C6H6BrClKNO3S (P21/c) by r2SCAN+rVV10 => mean K Bader volume 19.2 Å^3, mean C Bader volume 10.5 Å^3, mean O Bader volume 18.1 Å^3, mean N Bader volume 15.8 Å^3, mean H Bader volume 4.9 Å^3, mean S Bader volume 5.6 Å^3